Calculated properties

| Compound | Symmetry | Case | Functional | Remark | Result | measured |
|---|---|---|---|---|---|---|
| Ti3Pt2NiSi3 | Imm2 | neutral Ti-on-Pt antisite, 36-atom cell | r2SCAN+rVV10 | - | calculated ε(lowest unoccupied) − ε(highest occupied) 0.000 eV | - |
| potassium hexafluoronickelate(IV) | Fm-3m | (110)-oriented surface, 11.4 Å film | r²SCAN | - | E_vac − E_CBM 6.35 eV | - |
| ZrPtGa2 | Pnma | (001) surface, 14.8 Å film | r²SCAN | - | average distance from each atom to its closest neighbor 2.617 Å; slab thickness d between the centres of the outermost atoms 13.69 Å; separation of the closest pair of atoms 2.524 Å | - |
| IrAl6Si2 | P31m | ruthenium-on-iridium substitution, 1 in 6 | GGA-PBEsol | - | substitution energy E_sub 0.78 eV | - |
| ordered In0.5Al1.5BP3 | P3m1 | neutral phosphorus vacancy (site 6 of 6), 36-atom cell, from the pure elements | HSE06 | doubtful: it includes the strain energy of another functional's geometry | E_f 0.73 eV | - |
| Mn4FeCo3Al4 | I4mm | - | r²SCAN | doubtful: it relaxed to a cell whose proportions differ from the given one's by over 8% | B_0 109 GPa | - |
| SrHgO2 | R-3m | neutral Hg-on-Sr antisite, 28-atom cell, from the pure elements | GGA-PBEsol | - | E_f 6.03 eV | - |
| LuGe2TaO8 | I-4 | neutral germanium vacancy (site 2 of 2), 24-atom cell, from the pure elements | LDA | doubtful: it includes the strain energy of another functional's geometry | E_f 11.64 eV | - |
| Mg5Cu | - | film, in (10-10) orientation,, about 9 Å thick ({11-20} on the underlying hexagonal axes), with Ag for the outermost Mg | GGA-PBEsol | - | mean density of states in a window of roughly ±0.2 eV centred on E_F 0.367 states/eV per atom | - |
| Mg12S10TeSe | C2 | - | HSE06 | - | volume 23.8 Å^3/atom | - |
| VCr2Mn | F-43m | - | r²SCAN | doubtful | volume 13.1 Å^3/atom | - |
| L12-ordered Au3Cu | - | hafnium-on-gold substitution, 1 in 24 | r²SCAN | - | substitution energy E_sub -1.17 eV | - |
| ScBiSe3 | R3m | - | rVV10 | - | ΔE_f -1.00 eV per atom | - |
| Cs2As3 | Fmmm | tin-on-arsenic substitution (site 2 of 2), 1 in 18 | HSE06 | - | substitution energy E_sub 0.70 eV | - |
| Pt5Se4 | P21/c | - | HSE06 | doubtful: it includes the strain energy of another functional's geometry | ΔE_f -0.44 eV per atom | formation enthalpy -242.7 kJ/mol, or -0.2795 eV/atom (monoclinic, 298 K) |
| Ti6BP2 | P-62m | - | r2SCAN+D3(BJ)-ATM | - | mean density of states in a window of roughly ±0.4 eV centred on E_F 0.411 states/eV per atom | - |
| Rh2MnSe6 | P-1 | - | GGA-PBEsol | - | mean density of states in a window of roughly ±0.4 eV centred on E_F 0.455 states/eV per atom; spin polarisation near the Fermi level -26.45 %; largest atomic spin magnetic moment 1.903 Bohr magnetons | - |
| TiTa4NbGe3 | R3 | - | PET-OMat-S (machine-learned potential) | doubtful: the cell and its end members may not have kept one structure | mixing energy relative to TiNb5Ge3 and TiTa5Ge3 in the R3 structure 4.388 meV atom⁻¹ | - |
| BaPdO3 | P63mc | - | HSE06 | - | ΔE_f -1.50 eV per atom | - |
| ordered Ga0.25Al0.75As | R3m | tin-on-aluminum substitution (site 4 of 6), 1 in 18 | r2SCAN+rVV10 | doubtful | net spin magnetic moment per cell 0.389 Bohr magnetons; largest atomic spin magnetic moment 0.066 Bohr magnetons | - |
| Ba2Cd2Sb3 | C2/m | neutral barium vacancy (10-fold site), 28-atom cell | GGA-PBEsol | doubtful: it relaxed to a cell whose proportions differ from the given one's by over 8% | mean density of states in a window of roughly ±0.4 eV centred on E_F 0.387 states/eV per atom | - |
| TaPt | P4/mmm | (110) surface, 5.9 Å film | r2SCAN+SOC | - | γ_surf 2.69 J m-2 | - |
| Pd2Sn | P-62m | - | BEEF-vdW | doubtful: it includes the strain energy of another functional's geometry | ΔE_f -0.50 eV per atom | - |
| WVS2Se2 | P3m1 | - | r2SCAN+D3(BJ) | - | mean density of states in a window of roughly ±0.4 eV centred on E_F 0.204 states/eV per atom; spin polarisation near the Fermi level -33.51 %; largest atomic spin magnetic moment 0.992 Bohr magnetons | - |
| Ag2GeSbS4 | Pmn21 | (110)-oriented surface, 10.3 Å film | HISS | doubtful: it includes the strain energy of another functional's geometry | γ_surf -0.16 J m-2 | - |
| Rb2MnCl6 | Fm-3m | oxygen-on-chlorine substitution, 1 in 24 | HSE06 | doubtful | calculated largest energy gap near the Fermi level 1.878 eV; calculated ε(lowest unoccupied) − ε(highest occupied) 1.878 eV; net spin magnetic moment per cell 11 Bohr magnetons; largest atomic spin magnetic moment 3.302 Bohr magnetons | - |
| trimanganese silicide | Fm-3m | - | r2SCAN+rVV10 | doubtful: the cell isn't fully relaxed | mean density of states in a window of roughly ±0.4 eV centred on E_F 0.514 states/eV per atom; spin polarisation near the Fermi level 98.55 %; largest atomic spin magnetic moment 2.968 Bohr magnetons | ordered moment 0.2 μB (Heusler type, for Mn, Mn II site, approximate) |
| ordered Ge1.5Si1.5C | Pmm2 | - | TM | - | mean density of states in a window of roughly ±0.4 eV centred on E_F 0.073 states/eV per atom | - |
| IrAl3 | P63/mmc | arsenic-on-iridium substitution, 12.5% As | GGA-PBEsol | - | mean density of states in a window of roughly ±0.4 eV centred on E_F 0.261 states/eV per atom | - |
| Sc6As2S | C2/m | (010)-oriented surface, 5.6 Å film | HSE06 | - | mean density of states in a window of roughly ±0.2 eV centred on E_F 0.714 states/eV per atom | - |
| Cs3SbTe3 | R3m | zinc-on-antimony substitution, 1 in 4 | GGA-PBEsol | - | net spin magnetic moment per cell 0.938 Bohr magnetons; largest atomic spin magnetic moment 0.095 Bohr magnetons | - |
| ordered Cd0.5Hg0.5Te | Pm | indium-on-mercury substitution (site 1 of 3), 1 in 6 | LDA | doubtful: it includes the strain energy of another functional's geometry | substitution energy E_sub 0.28 eV | - |